We ran r²SCAN on SrNi6Sn6 in Immm, No. 71 and found that its real relative permittivity (n² − k²) at 633 nm is 4.0 and its imaginary part of the relative permittivity at 633 nm is 18. When CoPd3 in Pm-3m, No. 221 is calculated with r²SCAN, the average net Bader charge per Co atom is 0.59 e and the average net Bader charge per Pd atom is -0.20 e. We ran r²SCAN+SOC on C7H6NNaO3S2 in P2_12_12_1, No. 19 and found that its SOC-induced valence-band spin splitting is 0.00 meV and its spin splitting Δ_CB is 0.00 meV. When Tl2YUSe4 in P2/m, No. 10 is calculated with HSE06, the calculated E_gap is 1.0 eV.